Calculated properties

SevenNet-0+D3(BJ) (machine-learned potential) predicts that F2H8NP (F-43m) (remark: doubtful: the cell and its end members may not have kept one structure) has an E_mix (ref. H4NF and H4PF, both P-43m) of 1.224 meV per atom.